amorphous Sn0.57Zn0.24Hf0.11Ga0.08O1.72 by r2SCAN with HSE06's shift (remark: a learned potential made the glass) => refractive index at 633 nm 2.037
amorphous B61Zn39 oxide by r2SCAN with HSE06's shift (remark: a learned potential made the glass) => refractive index at 633 nm 1.653
amorphous In95Si5 oxide by r2SCAN with HSE06's shift (remark: a learned potential made the glass) => refractive index at 633 nm 2.117
amorphous silicon-hydrogen (82 at.% Si and 18 at.% H, mass density 2.319 g cm⁻³) by r2SCAN with HSE06's shift (remark: a learned potential made the glass; this method failed a lab check: refractive index) => refractive index at 633 nm 4.098
amorphous Zn0.65Zr0.25In0.1O1.3 by r2SCAN with HSE06's shift (remark: a learned potential made the glass) => refractive index at 633 nm 2.085
amorphous silicon-carbon-hydrogen (39 at.% Si, 31 at.% C and 30 at.% H, mass density 1.987 g cm⁻³) by r2SCAN with HSE06's shift (remark: a learned potential made the glass; this method failed a lab check: refractive index) => refractive index at 633 nm 2.250
amorphous InSnZnOx (In:Sn:Zn = 37:32:31) by r2SCAN with HSE06's shift (remark: a learned potential made the glass) => refractive index at 633 nm 2.112
amorphous Ga0.76Al0.24Ox by r2SCAN with HSE06's shift (remark: a learned potential made the glass) => refractive index at 633 nm 1.848
amorphous In0.69Sn0.21Ge0.1O1.655 by r2SCAN with HSE06's shift (remark: a learned potential made the glass) => refractive index at 633 nm 2.074
amorphous Zn0.38Sn0.36Al0.26O1.49 by r2SCAN with HSE06's shift (remark: a learned potential made the glass) => refractive index at 633 nm 1.954
amorphous In48Ga39Sn13 oxide by r2SCAN with HSE06's shift (remark: a learned potential made the glass) => refractive index at 633 nm 2.044
amorphous In0.74Si0.26O1.63 by r2SCAN with HSE06's shift (remark: a learned potential made the glass) => refractive index at 633 nm 1.946
amorphous aluminum silicon lanthanum oxynitride (Si/(Al+Si+La) = 0.2, La/(Al+Si+La) = 0.12, N/(N+O) = 0.12) by r2SCAN with HSE06's shift (remark: a learned potential made the glass) => refractive index at 633 nm 1.753
amorphous Zn42Sn31Zr22In5 oxide by r2SCAN with HSE06's shift (remark: a learned potential made the glass) => refractive index at 633 nm 2.081
amorphous In76Zn18Hf6 oxide by r2SCAN with HSE06's shift (remark: a learned potential made the glass) => refractive index at 633 nm 2.133
amorphous Zn0.57Sn0.25Ga0.18O1.34 by r2SCAN with HSE06's shift (remark: a learned potential made the glass) => refractive index at 633 nm 2.051
amorphous Ga50Zn50 oxide by r2SCAN with HSE06's shift (remark: a learned potential made the glass) => refractive index at 633 nm 1.938
amorphous Sn0.5Si0.28Ga0.22O1.89 by r2SCAN with HSE06's shift (remark: a learned potential made the glass) => refractive index at 633 nm 1.858
amorphous Si0.69La0.12Ca0.1Li0.09O1.705 by r2SCAN with HSE06's shift (remark: a learned potential made the glass) => refractive index at 633 nm 1.598
amorphous Si55C21H13N11 at 2.528 g/cm³ by r2SCAN with HSE06's shift (remark: a learned potential made the glass; this method failed a lab check: refractive index) => refractive index at 633 nm 3.172
amorphous Si65La30Al5 oxynitride with 19% N by r2SCAN with HSE06's shift (remark: a learned potential made the glass) => refractive index at 633 nm 1.795
amorphous aluminum lanthanum yttrium oxynitride (La/(Al+La+Y) = 0.1, Y/(Al+La+Y) = 0.08, N/(N+O) = 0.32) by r2SCAN with HSE06's shift (remark: a learned potential made the glass) => refractive index at 633 nm 1.896
amorphous In65Si30Zn5 oxide by r2SCAN with HSE06's shift (remark: a learned potential made the glass) => refractive index at 633 nm 1.922
amorphous H28Si27N25C20 at 2.561 g/cm³ by r2SCAN with HSE06's shift (remark: a learned potential made the glass; this method failed a lab check: refractive index) => refractive index at 633 nm 2.155
amorphous Zn0.64Ga0.31Si0.05O1.2 by r2SCAN with HSE06's shift (remark: a learned potential made the glass) => refractive index at 633 nm 1.925
amorphous InSnOx (In:Sn = 82:18) by r2SCAN with HSE06's shift (remark: a learned potential made the glass) => refractive index at 633 nm 2.130
amorphous In94Si6 oxide by r2SCAN with HSE06's shift (remark: a learned potential made the glass) => refractive index at 633 nm 2.112
amorphous In0.78Al0.13Mg0.09O1.46 by r2SCAN with HSE06's shift (remark: a learned potential made the glass) => refractive index at 633 nm 2.038
amorphous In95Ga5 oxide by r2SCAN with HSE06's shift (remark: a learned potential made the glass) => refractive index at 633 nm 2.148
amorphous Si65La21Al14 oxide by r2SCAN with HSE06's shift (remark: a learned potential made the glass) => refractive index at 633 nm 1.626
amorphous Si0.28La0.27Al0.23B0.22O1.64 by r2SCAN with HSE06's shift (remark: a learned potential made the glass) => refractive index at 633 nm 1.712
amorphous Zn0.58Sn0.24Mg0.18O1.24 by r2SCAN with HSE06's shift (remark: a learned potential made the glass) => refractive index at 633 nm 2.010